P4/mmm PdHg(101) on top of P63mc ZnO(11-20) | r2SCAN+rVV10 (remark: this method failed a lab check: work of separation) | work of separation W_sep 1.08 J/m2
Fm-3m Rh(111) on top of P63/mmc Ru(0001) | r2SCAN+rVV10 | work of separation W_sep 5.88 J/m2 | minimum distance across the interface d_min 2.65 angstrom | ΔΦ (Rh relative to Ru) 0.08 eV